We ran DFT-PBE on Cd1 S3 Se1 Zn3 in Cm, monoclinic (ε_biax = -0.8% in the (001) plane) and found that its calculated smallest direct gap is 1.450 eV.
When Ga1 Mo4 Te8 in F-43m, cubic (ε_biax = +2% in the (001) plane) is calculated with PET-OMat-S (machine-learned potential), the volume is 26.1 Å³/atom.
When FeCo2Ni in P4/mmm is calculated with MACE-MPA-0 (machine-learned potential), the elastic constant C44 is 118.2 GPa, the Poisson's ratio (Hill average) is 0.303, the longitudinal speed of sound in a polycrystal is 5.716 km/s, the transverse speed of sound in a polycrystal is 3.036 km/s and the elastic Debye temperature is 450.7 K.
We ran DFT-PBE on Au1 Fe1 Si2 in Pmn2₁, orthorhombic and found that its density is 8.933 g/cm³, its mean distance to the nearest neighbour is 2.378 Å, its lattice constant a is 3.354 Å, its lattice constant b is 5.558 Å, its lattice constant c is 6.162 Å and its mean distance from the Fe site to its 10 nearest neighbours is 2.637 Å.
When Hf1 O6 Sc2 Sr1 in R32, rhombohedral is calculated with DFT-PBEsol, the formation energy is -3.29 eV/atom.
We ran DFT-PBE on Ba2 Fe1 Nb1 O6 in P4/mmm, tetragonal (ε_biax = +1.5% in the (001) plane) (remark: not the ground state) and found that its net magnetic moment is 0.44 μB/atom.
When Al2 As3 Ga1 in I-4m2, tetragonal is calculated with GFN1-xTB (tight binding), the bulk modulus is 63 GPa.
We ran PET-OMat-S (machine-learned potential) on Co1 Cu2 Ga1 in P4mm, tetragonal and found that its formation energy is -0.02 eV/atom.
When Cd1 Cl2 in R-3m, rhombohedral (ε_biax = +3% in the (0001) plane) is calculated with PBE+D3(BJ), the lowest optical phonon at the zone centre (negative if imaginary) is 126.2 cm⁻¹, the mean electronic relative permittivity is 3.466, the long-wavelength refractive index (mean over directions) is 1.862 and the birefringence (extraordinary less ordinary index) is -0.183. Measurements on unstrained Cd1 Cl2 (R-3m) find a refractive index of 1.85 (at 589 nm, middle principal value).
We ran PET-OMat-S (machine-learned potential) on Ag4 In1 Y1 in F-43m, cubic and found that its lowest optical phonon at the zone centre (negative if imaginary) is 37.45 cm⁻¹.
We ran DFT-PBEsol on Co3Cu3Sn2 in R-3m and found that its net magnetic moment is 0.45 μB/atom.
We ran DFT-r2SCAN on a 2D form of Al1 I3 (biaxial strain ε_∥ = +2%) and found that its electron affinity is 3.66 eV.
When Bi2 Ni1 O6 Si1 in R3, rhombohedral is calculated with MACE-MPA-0 (machine-learned potential), the lowest optical phonon at the zone centre (negative if imaginary) is 88.00 cm⁻¹.
We ran r2SCAN+rVV10 on CdSb-type ZnSb (uniaxial strain ∥ [100]: -1%) and found that its energy relative to the unstrained cell is 0.655 meV/atom and its uniaxial stress, positive in tension is -0.877 GPa.
We ran DFT-PBEsol on Fe2 O3 in R-3c, rhombohedral (uniaxial strain ∥ [11-20]: +2%) and found that its net magnetic moment is 0.40 μB/atom. In experiments on unstrained Fe2 O3 (α (hematite), R-3c), the saturation moment per atom is 0.002 μB (in a saturating field, along perpendicular to [111], weak ferromagnetic moment of canted antiferromagnet).
We ran DFT-PBE on O5 W1 Zr1 in Pmn2₁, orthorhombic (remark: doubtful) and found that its hole mass (harmonic mean over directions) is 2.786 m_e.
When Al7 Ni1 in P-6m2, hexagonal (ε_biax = +2.25% in the (0001) plane) is calculated with DFT-PBEsol, the lattice constant a is 2.894 Å, the lattice constant c is 17.34 Å, the density is 3.269 g/cm³, the mean distance to the nearest neighbour is 2.690 Å, the shortest distance from Al to its first shell of neighbours is 2.444 Å and the longest distance from Al to its first shell of neighbours is 2.894 Å.
When Hf2Zr3O10 in I4/mmm (+1% biaxial strain in the (001) plane) is calculated with DFT-PBE, the volume is 11.2 Å³/atom.
When Ge7 Sn1 in P3m1, trigonal is calculated with DFT-PBEsol, the density is 5.354 g/cm³, the mean distance to the nearest neighbour is 2.480 Å, the lattice constant a is 4.088 Å, the lattice constant c is 13.44 Å and the mean distance from the Sn site to its 4 nearest neighbours is 2.588 Å.
When Ge1 Pd2 Si1 in P2₁/m, monoclinic (using the Ni₂GeSi cell parameters) is calculated with DFT-PBEsol, the mean distance to the nearest neighbour is 2.344 Å and the mean distance from the Pd site to its 10 nearest neighbours is 2.509 Å.
We ran DFT (LDA) on C1 N1 Ti4 in I-4m2, tetragonal (uniaxial strain ∥ [100]: -2%) and found that its density of states within about 0.2 eV of the Fermi level is 0.510 states/eV per atom, its energy relative to the unstrained cell is 6.623 meV/atom and its uniaxial stress, positive in tension is -8.799 GPa.
When Sc2YLuO6 in Pm is calculated with DFT-PBE, the mean electron effective mass is 0.94 m_e.
We ran MACE-MPA-0+D3(BJ) (machine-learned potential) on Ge1 O4 Si1 in I-4, tetragonal and found that its volume is 15.4 Å³/atom.
When SrFe4Sb12 in Im-3 is calculated with RPBE, the net magnetic moment is 0.11 μB/atom.